r²SCAN predicts that Sr3Ga2Ge2 in No. 71 has a real permittivity ε′ at 633 nm of 11 and an imaginary part of the dielectric function at 633 nm of 14.
r²SCAN gives IrPd4Pt15 in P4/mmm an average atomic basin volume of iridium from Bader analysis of 14.8 Å³, an average atomic basin volume of palladium from Bader analysis of 13.5 Å³ and an average atomic basin volume of platinum from Bader analysis of 15.6 Å³.